Calculated properties

chalcopyrite copper aluminum telluride, temperature: 900, carriers: electrons, doping: 19
functional: DFT-r2SCAN
1/τ_POP (electrons, pure crystal, 900 K): 69.1 per ps
electron deformation potential: 5.4 eV
high-frequency dielectric constant ε_∞ used in the AMSET calculation: 8.6
static dielectric constant used in AMSET: 10.1
polar phonon effective energy ħω_eff: 35 meV
longitudinal elastic modulus (AMSET input): 92 GPa